- silver in R$\bar{3}$m, (10$\bar{1}$1)-oriented surface, thickness t = 7.4 Å: EAM (force field) surface energy γ 0.65 J/m2 [measured: Ag (Fm-3m): mean surface energy 1.14 J/m² (crystal-vapour)]